With r²SCAN+rVV10, we obtain for free-standing TiO2 in the rutile structure (P42/mnm, (101) slab, thickness = 6 cation layers) (2×1 supercell of 50 Å², on each face 1 O sites each replaced by 2 Cl) (remark: not checked against measurements) a mean cation Bader charge in cation layer 1 (counted from the surface, mean of both faces) of 2.27 e, a mean cation Bader charge in cation layer 2 (counted from the surface, mean of both faces) of 2.35 e and a mean cation Bader charge in cation layer 3 (counted from the surface, mean of both faces) of 2.36 e.